Formula	Case	Theory	Remark	Quadrupole coupling eQVzz/h of ¹⁷O [MHz]	Net spin on the atom (in its Voronoi cell) [electrons]
baddeleyite-type HfO₂	C interstitial (Cᵢ), charge +3, spin 1/2, about C1 symmetry, nucleus: O with 4 Hf at 2.10 to 2.26 Å, 3.01 Å from the atom with the most spin	r²SCAN on HSE06 geometries	this charge is never the stable one	-0.72	0.018